Computed values

optPBE-vdW gives a (100) slab of Pt2PdNi6 (No. 136) (slab thickness = 11.5 Å) (remark: doubtful: it includes the strain energy of another functional's geometry) a specific surface energy of 2.23 J/m². rMS-RPBEl predicts that Cu4Ge (No. 125) (remark: doubtful: it includes the strain energy of another functional's geometry) has a formation enthalpy of 0.13 eV atom⁻¹.